{"formula": "AuRaSeF", "sg": "P4/nmm, no. 129", "case": "under biaxial strain of -1% in the (110) plane", "xc": "mTASK", "theoretical band gap [eV]": 1.21}
{"formula": "Zn2Mg2SeTe3", "sg": "R3m", "case": "-2% uniaxial strain along [11-20]", "xc": "DFT (PBEsol)", "lowest optical phonon at the zone centre (negative if imaginary) [cm⁻¹]": 27.02}